Simulation summary

- gallium(III) arsenide [F-43m], S solute atom at an As lattice site, coherent TB on (111),, rotation twin, charge state +1, relative to the same bulk site on the lower-energy side of the polar boundary: PBEsol on rescaled r2SCAN geometries (VASP) (remark: not checked against measurements; uncertain by about 0.005 eV from the potential step across the fault) E_seg (hexagonal stacking, 1.2 Å from the fault midplane toward the cation face) -0.022 eV, relative defect energy ΔE at a cubic (k) site 2.1 Å from the fault mid-plane towards the anion-polar face -0.006 eV
- polar orthorhombic (Pca21) HfO2 with La on 12.5% of the cation sites and compensating vacancies on 3.12% of the O sites, stress-free, one quasi-random Hf28La4O62 cell, single domain, axis 1 the long one and 3 along the polarization as counted from fluorite: PBEsol (remark: not checked against measurements) C44 70 GPa, C55 58 GPa, C66 83 GPa